First-principles data

Within r2SCAN, SnAl2Ca5 [No. 140] is found to have a field gradient Vzz (Al) of -2.03 ×10²¹ V/m², a field gradient's asymmetry (Al) of 0.61, a quadrupole coupling size (Al) of 7.20 MHz, a highest NQR line (Al) of 2.03 MHz, a field gradient Vzz (Sn) of -0.82 ×10²¹ V/m² and a field gradient's asymmetry (Sn) of 0.00.